Calculated properties

Calculations on an F atom (bonded to C; one of 3 alike) of intact adsorbed CF3COOH on dried amorphous SiO2, with strained, exposed Si and 1.4 free OH per nm² (coverage 0.69 per nm²) with r²SCAN ΔSCF on r²SCAN+rVV10 geometries (remark: not checked against measurements; one small patch, and a learned potential made the glass; the surface is metastable, as it has a lower form; at best metastable, as a reacted form is lower) yield a core-level F 1s binding-energy shift (relative to F bonded to C in gaseous CF3COOH) of 0.75 eV, an initial-state part of the F 1s shift (relative to F bonded to C in gaseous CF3COOH) of 1.37 eV and a final-state (screening) part of the F 1s shift (relative to F bonded to C in gaseous CF3COOH) of -0.62 eV.
Calculations on an F atom (in C2H2F3O2; bonded to C; one of 3 alike) of reacted CF3COOH (turned into C2H2F3O2 (with H from the slab, on Ru)) on Ru(0001) with 1 ML of H in fcc sites (adsorption density 0.99 nm⁻²) with PBEsol ΔSCF on r²SCAN+rVV10 geometries (remark: not checked against measurements; other products may be lower) yield a core-level F 1s binding-energy shift (relative to F bonded to C in gaseous CF3COOH, after adding the adsorbate-free surface's work function) of -1.81 eV.